{"formula": "F12 K8 Mg1 Nb1 O3 Tl3", "sg": "I4mm", "xc": "DFT (r2SCAN)", "total magnetic moment per atom [μB per atom]": 0.00}
{"formula": "Ge1 Ru4 Si5", "sg": "Pca21", "xc": "hybrid DFT (HSE06)", "total magnetic moment per atom [μB per atom]": 0.00}
{"formula": "RbHfAsS", "sg": "R3m", "xc": "DFT (r2SCAN)", "total magnetic moment per atom [μB per atom]": 0.00}
{"formula": "ZnRh2O4", "sg": "Fd-3m", "xc": "DFT (r2SCAN)", "total magnetic moment per atom [μB per atom]": 0.00}